Calculated properties

formula  symmetry  case  method  remark  highest optical phonon frequency at Γ [cm^-1]
Sn5SSe2Te2  R3m  -  PBEsol  without LO-TO splitting  195
AgAl$_2$CuSe$_4$  I$\bar{4}$2m, No. 121  -  r2SCAN  without LO-TO splitting  385
TaCo2Al  P4/mmm  -  PBEsol  without LO-TO splitting  349
BiGe$_2$SbTe$_5$  Cm, No. 8  -  r2SCAN  without LO-TO splitting  177
CdZn3O4  P-4m2  +1% uniaxial strain along [001]  MACE-MPA-0 (machine-learned potential)  without LO-TO splitting  511
Co$_5$Ti  Cmmm, No. 65  using the TiIr$_5$ cell parameters  PBEsol  doubtful; without LO-TO splitting  176
CsRbK2Au2Sb2  Pm  -1.5% biaxial strain in the (001) plane, other dimensions held  r2SCAN  without LO-TO splitting  179
PdPtSi  F$\bar{4}$3m, No. 216  -  PBEsol  without LO-TO splitting  333
Cu$_2$MgS$_4$Si  Pmn2$_1$, No. 31  (010) biaxial strain, ε = -1.2%  r2SCAN  without LO-TO splitting  523
MoN$_6$Zr$_5$  P$\bar{3}$m1, No. 164  -  PBEsol  without LO-TO splitting  537
Pt$_5$Rh  C2/m, No. 12  uniaxial strain ε = +3.6% along [100]  PBEsol  without LO-TO splitting  208
Mg$_4$PbSeTe$_4$  I4/mmm, No. 139  under an applied pressure of 6 GPa  PBEsol  without LO-TO splitting  255